Simulation summary

We ran LC-ωPBE-D3(BJ)/SMD//B3LYP-D4 on the reaction SiH2(OH)-SiH2SiH3 + HF2⁻ (Si-Si cleavage, aqueous, Si cluster model) (3 extra explicit H2O, [etchant] = 1 M, associative pathway) (remark: this method missed its lab check) and found that its ΔG_PC relative to isolated reactants (T = 25 °C) is -86.3 kJ mol⁻¹.
We ran ωB97M-V/C-PCM//B3LYP-D4 on aqueous hydrolysis of the silicon–nitrogen bond by H2O in silicon nitride modeled as the SiF3-NHSiH3 cluster (associative mechanism, in pure water, 3 extra water molecules treated explicitly) (remark: this method missed its lab check) and found that its ΔG_PC relative to isolated reactants (T = 25 °C) is -45.2 kJ mol⁻¹.
When the reaction Si(OH)3-SiH3 + F⁻ (Si-Si cleavage, aqueous, Si cluster model) (no further explicit waters, etchant at 1 mol/L, associative path) is calculated with ωB97M-V/C-PCM//B3LYP-D4 (remark: this method missed its lab check; with so few waters the separated reactants lie too high, so the etchant seems too reactive), the ΔG_PC relative to isolated reactants (T = 25 °C) is -127.7 kJ mol⁻¹.
When the cleavage by aqueous H3PO4 of the Zr–N bond in a Zr(OH)3-NH2 cluster modeling the oxidized surface of zirconium nitride (1 M etchant, 3 more waters treated explicitly, bond from the metal to the incoming group forms first) is calculated with r2SCAN-D4/SMD//B3LYP-D4 (remark: this method missed its lab check; includes the metal's uptake of water; the metal may hold too few waters), the ΔG_PC relative to isolated reactants (T = 25 °C) is -162.3 kJ mol⁻¹.
When the aqueous cleavage of the Si-N bond of Si(NH2)-NH at a corner of the cage Si4(NH)6, whose other corners bear H (a cluster model of silicon nitride) by F⁻ (3 further explicit waters, etchant at 1 mol/L, associative path) is calculated with PBE0-D3(BJ)/SMD//B3LYP-D4 (remark: this method missed its lab check), the ΔG_PC relative to isolated reactants (T = 25 °C) is -22.3 kJ mol⁻¹.
We ran ωB97M-V/C-PCM//B3LYP-D4 on the aqueous reaction Si(OH)3-N(SiH3)2 + F⁻ + NH4⁺ (Si–N cleavage, silicon nitride cluster model) (microsolvated by 3 additional H2O, c(preassociated etchant) = 1 mol/L, associative path) (remark: this method missed its lab check) and found that its ΔG_PC relative to isolated reactants (T = 25 °C) is 1.1 kJ mol⁻¹.
We ran r2SCAN-D4/SMD//B3LYP-D4 on Ge–Si bond cleavage in Ge(SiH3)(OH)2-SiH3 (a cluster model of SiGe) by OH⁻ in aqueous solution (3 extra explicit H2O, [etchant] = 1 M, associative pathway) (remark: this method missed its lab check) and found that its ΔG_PC relative to isolated reactants (T = 25 °C) is -24.3 kJ mol⁻¹.
We ran ωB97M-V/SMD//B3LYP-D4 on F⁻-induced Y–O bond scission in the Y2O3 model cluster YF2(H2O)-OY(OH)2(H2O) in water (1 M etchant, 3 more waters treated explicitly, bond from the metal to the incoming group forms first) (remark: this method missed its lab check; includes the metal's uptake of water; the metal may hold too few waters; forms with a further bridge, which can be much lower, were left out) and found that its ΔG_PC relative to isolated reactants (T = 25 °C) is -53.6 kJ mol⁻¹.
When the Si–Si oxidation reaction between the HO2⁻ anion and the SiHF2–SiH3 molecular cluster model of silicon in water (stepwise oxidation mechanism, 3 additional explicit waters, etchant concentration 1 mol/L) is calculated with ωB97M-V/C-PCM//B3LYP-D4 (remark: this method missed its lab check), the ΔG_PC relative to isolated reactants (T = 25 °C) is -611.1 kJ mol⁻¹.
We ran LC-ωPBE-D3(BJ)/SMD//B3LYP-D4 on Ge-O bond cleavage in Ge(OH)3-OH by HF2⁻ in aqueous solution (3 extra explicit H2O, [etchant] = 1 M, associative pathway) (remark: this method missed its lab check) and found that its ΔG_PC relative to isolated reactants (T = 25 °C) is -2.8 kJ mol⁻¹.
When the aqueous cleavage of the Si-C bond of Si(OSiH3)3-CH3 (a cluster model of a low-k organosilicate) by NH2O⁻ (3 further explicit waters, etchant at 1 mol/L, associative path) is calculated with r2SCAN-D4/SMD//B3LYP-D4 (remark: this method missed its lab check), the ΔG_PC relative to isolated reactants (T = 25 °C) is -89.0 kJ mol⁻¹.
We ran LC-ωPBE-D3(BJ)/SMD//B3LYP-D4 on the aqueous etching reaction in which HF acts with HCl to split the Si–N bond of Si(NH2)3-NHSiH3 (a model cluster for Si3N4) (microsolvated by 3 additional H2O, c(preassociated etchant) = 1 mol/L, associative path) (remark: this method missed its lab check) and found that its ΔG_PC relative to isolated reactants (T = 25 °C) is -148.9 kJ mol⁻¹.
We ran r2SCAN-D4/SMD//B3LYP-D4 on the aqueous cleavage of the Si-N bond of Si(NHSiH3)3-NH2 (a cluster model of silicon nitride) by water (helped by H3PO4) (3 further explicit waters, etchant at 1 mol/L, associative path) (remark: this method missed its lab check) and found that its ΔG_PC relative to isolated reactants (T = 25 °C) is -72.6 kJ mol⁻¹.
When Si–O bond cleavage in Si(OSiH3)2(OH)-OSiH3 (SiO2 cluster model) by HF with HCl in aqueous solution (microsolvated by 3 additional H2O, c(preassociated etchant) = 1 mol/L, associative path) is calculated with ωB97M-V/SMD//B3LYP-D4 (remark: this method missed its lab check), the ΔG_PC relative to isolated reactants (T = 25 °C) is 9.3 kJ mol⁻¹.
When F⁻-induced Si–O bond scission in the SiO2 model cluster Si(OH)F2-OSi(OH)3 in water (3 extra explicit H2O, [etchant] = 1 M, associative pathway) is calculated with LC-ωPBE-D3(BJ)/SMD//B3LYP-D4 (remark: this method missed its lab check), the ΔG_PC relative to isolated reactants (T = 25 °C) is -9.2 kJ mol⁻¹.
When HCl-induced splitting of GaCl2(H2O)-SbH2 (GaSb model cluster) at its Ga–Sb bond under aqueous conditions (pathway with the new ligand coordinating to the metal first, 3 additional explicit waters, preformed etchant complex at 1 mol/L) is calculated with ωB97M-V/SMD//B3LYP-D4 (remark: this method missed its lab check; includes the metal's uptake of water; the metal may hold too few waters), the ΔG_PC relative to isolated reactants (T = 25 °C) is -18.5 kJ mol⁻¹.
When F⁻-induced Si–Ge bond scission in the SiGe model cluster SiH2(OH)-Ge(GeH3)3 in water (3 extra explicit H2O, [etchant] = 1 M, associative pathway) is calculated with r2SCAN-D4/SMD//B3LYP-D4 (remark: this method missed its lab check), the ΔG_PC relative to isolated reactants (T = 25 °C) is -36.3 kJ mol⁻¹.
We ran ωB97M-V/SMD//B3LYP-D4 on the scission of the Si-N bond of Si(OH)3-N(SiH3)2 (a Si3N4 model cluster) by HF2⁻ in aqueous solution (3 extra explicit H2O, [etchant] = 1 M, associative pathway) (remark: this method missed its lab check) and found that its ΔG_PC relative to isolated reactants (T = 25 °C) is -29.6 kJ mol⁻¹.
We ran r2SCAN-D4/SMD//B3LYP-D4 on the aqueous cleavage of the Si-N bond of Si(NH2)2F-NHSiH3 (a cluster model of silicon nitride) by H3PO4 (no further explicit waters, etchant at 1 mol/L, associative path) (remark: this method missed its lab check) and found that its ΔG_PC relative to isolated reactants (T = 25 °C) is -70.7 kJ mol⁻¹.
We ran LC-ωPBE-D3(BJ)/SMD//B3LYP-D4 on OH⁻-induced Ge–Ge cleavage of GeH(GeH3)(OH)-GeH3 in water (cluster model for Ge) (3 extra explicit H2O, [etchant] = 1 M, associative pathway) (remark: this method missed its lab check) and found that its ΔG_PC relative to isolated reactants (T = 25 °C) is 18.6 kJ mol⁻¹.
When the aqueous cleavage of the Si-Ge bond of SiF3-GeH3 (a cluster model of SiGe) by OH⁻ (3 further explicit waters, etchant at 1 mol/L, associative path) is calculated with ωB97M-V/SMD//B3LYP-D4 (remark: this method missed its lab check), the ΔG_PC relative to isolated reactants (T = 25 °C) is -167.5 kJ mol⁻¹.
We ran PBE0-D3(BJ)/SMD//B3LYP-D4 on Si–Si bond scission in Si(SiH3)(OH)2-SiH3 (Si cluster model) by aqueous F⁻ in the presence of NH4⁺ (microsolvated by 3 additional H2O, c(preassociated etchant) = 1 mol/L, associative path) (remark: this method missed its lab check) and found that its ΔG_PC relative to isolated reactants (T = 25 °C) is -74.0 kJ mol⁻¹.
When Si–Ge bond cleavage in Si(GeH3)2(OH)-GeH3 (a cluster model of SiGe) by OH⁻ in aqueous solution (3 extra explicit H2O, [etchant] = 1 M, associative pathway) is calculated with r2SCAN-D4/SMD//B3LYP-D4 (remark: this method missed its lab check), the ΔG_PC relative to isolated reactants (T = 25 °C) is -81.1 kJ mol⁻¹.
When the aqueous cleavage of the In-As bond of InCl2(H2O)-AsH2 (a cluster model of InAs) by HBr (3 further explicit waters, etchant at 1 mol/L, its parts already together, a path on which the metal first binds the new group) is calculated with ωB97M-V/C-PCM//B3LYP-D4 (remark: this method missed its lab check; includes the metal's uptake of water; the metal may hold too few waters), the ΔG_PC relative to isolated reactants (T = 25 °C) is -20.0 kJ mol⁻¹.
When Si–O bond cleavage in SiF3-OSiH3 (a cluster model of SiO2) by HF2⁻ in aqueous solution (3 extra explicit H2O, [etchant] = 1 M, associative pathway) is calculated with ωB97M-V/SMD//B3LYP-D4 (remark: this method missed its lab check), the ΔG_PC relative to isolated reactants (T = 25 °C) is -48.7 kJ mol⁻¹.
We ran LC-ωPBE-D3(BJ)/SMD//B3LYP-D4 on H3PO4-induced splitting of NbO(OH)2-ONbO(OH)2 (Nb2O5 model cluster) at its Nb–O bond under aqueous conditions (1 M etchant, 3 more waters treated explicitly, bond from the metal to the incoming group forms first) (remark: this method missed its lab check; includes the metal's uptake of water; the metal may hold too few waters; forms with a further bridge, which can be much lower, were left out) and found that its ΔG_PC relative to isolated reactants (T = 25 °C) is -10.1 kJ mol⁻¹.
We ran r2SCAN-D4/SMD//B3LYP-D4 on the aqueous cleavage of the Si-Si bond of SiH(OH)-SiH2 in the ring SiH(OH)(SiH2)3 (a cluster model of amorphous silicon) by HF2⁻ (3 extra explicit H2O, [etchant] = 1 M, associative pathway) (remark: this method missed its lab check) and found that its ΔG_PC relative to isolated reactants (T = 25 °C) is -137.6 kJ mol⁻¹.
When Ge–Si bond cleavage in Ge(GeH3)2(OH)-SiH3 (a cluster model of SiGe) by OH⁻ in aqueous solution (3 extra explicit H2O, [etchant] = 1 M, associative pathway) is calculated with ωB97M-V/SMD//B3LYP-D4 (remark: this method missed its lab check), the ΔG_PC relative to isolated reactants (T = 25 °C) is 2.2 kJ mol⁻¹.
We ran DLPNO-CCSD(T)/CBS//B3LYP-D4 plus ωB97M-V/SMD solvation on the aqueous cleavage of the Si-O bond of Si(OSiH3)F2-OSiH3 (a cluster model of SiO2) by HCl (3 further explicit waters, etchant at 1 mol/L, its parts already together, associative path) (remark: this method missed its lab check) and found that its ΔG_PC relative to isolated reactants (T = 25 °C) is 74.9 kJ mol⁻¹.
When NH3-mediated Sn–O bond scission in aqueous Sn(CH3)(OH)2-OSn(OH)2CH3 (a molecular model of a tin-oxo photoresist) (1 M etchant, 3 more waters treated explicitly, bond from the metal to the incoming group forms first) is calculated with ωB97M-V/SMD//B3LYP-D4 (remark: this method missed its lab check; includes the metal's uptake of water; the metal may hold too few waters; forms with a further bridge, which can be much lower, were left out), the ΔG_PC relative to isolated reactants (T = 25 °C) is -7.0 kJ mol⁻¹.
When the aqueous cleavage of the Si-B bond of Si(OH)3-BH3⁻ (a cluster model of boron-doped silicon) by water (3 further explicit waters, in pure water, direct path with no adduct) is calculated with r2SCAN-D4/SMD//B3LYP-D4 (remark: this method missed its lab check), the ΔG_PC relative to isolated reactants (T = 25 °C) is -99.2 kJ mol⁻¹.
We ran ωB97M-V/SMD//B3LYP-D4 on the cleavage of the Si(OH)2-Si backbond by F⁻ in water on an edge of the H-capped Si10 cage model of Si(100) (3 extra explicit H2O, [etchant] = 1 M, associative pathway) (remark: this method missed its lab check) and found that its ΔG_PC relative to isolated reactants (T = 25 °C) is -60.7 kJ mol⁻¹.